First-principles data

| Formula | Space group | Method | Remark | Energy of mixing ΔE_mix (reference states: Ca3Ag3PSb2 and Ca3Au3PSb2, both in space group P-6) [meV/atom] |
|---|---|---|---|---|
| Ca3AgAu2PSb2 | Pm | WC | doubtful: it includes the strain energy of another functional's geometry | -0.954 |